Computed values

| formula | symmetry | system | method | mean atomic volume [Å3/atom] |
|---|---|---|---|---|
| CoRuSc₄ | I422 | at 2 GPa | PBEsol | 18.2 |
| YRu3AlAs | P-6m2 | - | HSE06 | 16.5 |